self-supporting (011)-cut sheet of orthorhombic HfO$_2$ (polar space group Pmn2_1, No. 31) made up of 8 layers of cations, surfaces labeled by the direction of P in the as-cut film, nothing adsorbed, axes of the 3.4 × 5.1 × 3.8 Å cell
functional: r²SCAN+rVV10
remark: not checked against measurements
E$_{rel}$ of the parent crystal (reference: bulk monoclinic P21/c): 109.9 meV per cation

vacuum-separated ZrO$_2$ (111) slab containing 8 cation planes and constructed from the non-centrosymmetric orthorhombic structure (space group Pca2_1), polar axis [001], H$_2$O-covered surfaces (4 H$_2$O/46 Å² each)
functional: r²SCAN+rVV10
remark: not checked against measurements
E$_{rel}$ of the parent crystal (reference: bulk monoclinic P21/c): 34.8 meV per cation

free-standing (100) slab of tetragonal (P42/nmc) Hf$_{0.5}$Zr$_{0.5}$O$_2$ with 8 cation layers, 2×1 periodicity, adsorbate-free, plane-by-plane Hf/Zr alternation, hkl relative to a 3.6 × 3.6 × 5.2 Å cell
functional: LDA on r²SCAN+rVV10 geometries
remark: not checked against measurements
E$_{rel}$ of the parent crystal (reference: bulk monoclinic P21/c): 84.5 meV per cation